Q: What does r2SCAN meta-GGA give for Ag2Cr3SbS8 [#166] (300 K)?
A: The median mean free path (MFP) of heat-conducting phonons is 54 nm, the median group velocity of heat-carrying phonons is 2.4 km/s and the κ-weighted median phonon relaxation time is 24 ps.

Task: estimate the r2SCAN meta-GGA result for Ca2ZnO3 [#36] (600 K).
Answer: median mean free path (MFP) of heat-conducting phonons 15 nm, median group velocity of heat-carrying phonons 3.4 km/s and κ-weighted median phonon relaxation time 4.1 ps

Task: estimate the r2SCAN meta-GGA result for cubic Laves phase TiCo2 (300 K).
Answer: median mean free path (MFP) of heat-conducting phonons 13 nm, median group velocity of heat-carrying phonons 2.4 km/s and κ-weighted median phonon relaxation time 6.0 ps

Q: What does r2SCAN meta-GGA give for La6NiGe2S14 [#143] (600 K)?
A: The median mean free path (MFP) of heat-conducting phonons is 23 nm, the median group velocity of heat-carrying phonons is 2.5 km/s and the κ-weighted median phonon relaxation time is 6.7 ps.

Q: What does r2SCAN meta-GGA give for Y3O3Se [#148] (300 K)?
A: The median mean free path (MFP) of heat-conducting phonons is 61 nm, the median group velocity of heat-carrying phonons is 3.0 km/s and the κ-weighted median phonon relaxation time is 18 ps.

Q: What does r2SCAN meta-GGA give for β-NiAl (600 K)?
A: The median mean free path (MFP) of heat-conducting phonons is 18 nm, the median group velocity of heat-carrying phonons is 3.7 km/s and the κ-weighted median phonon relaxation time is 4.6 ps.

Q: What does r2SCAN meta-GGA give for ordered BeGeAs1.5P0.5 [#5] (300 K)?
A: The median mean free path (MFP) of heat-conducting phonons is 300 nm, the median group velocity of heat-carrying phonons is 3.1 km/s and the κ-weighted median phonon relaxation time is 88 ps.

Q: What does r2SCAN+rVV10 give for BaSr5S6 [C2/m] (at 300 K)?
A: The median mean free path (MFP) of heat-conducting phonons is 67 nm, the median group velocity of heat-carrying phonons is 2.5 km/s and the κ-weighted median phonon relaxation time is 25 ps.

Q: What does r2SCAN+rVV10 give for Cd2As3I [C2/c] (at 300 K)?
A: The median mean free path (MFP) of heat-conducting phonons is 49 nm, the median group velocity of heat-carrying phonons is 1.7 km/s and the κ-weighted median phonon relaxation time is 30 ps.

Task: estimate the r2SCAN meta-GGA result for MgSi23 [#223] (600 K).
Answer: median mean free path (MFP) of heat-conducting phonons 40 nm, median group velocity of heat-carrying phonons 4.2 km/s and κ-weighted median phonon relaxation time 10 ps

Q: What does r2SCAN meta-GGA give for BaY2Ge3O10 [#11] (600 K)?
A: The median mean free path (MFP) of heat-conducting phonons is 11 nm, the median group velocity of heat-carrying phonons is 2.4 km/s and the κ-weighted median phonon relaxation time is 4.5 ps.

Q: What does r2SCAN meta-GGA give for Ta2O5 [#63] (600 K)?
A: The median mean free path (MFP) of heat-conducting phonons is 13 nm, the median group velocity of heat-carrying phonons is 2.6 km/s and the κ-weighted median phonon relaxation time is 5.1 ps.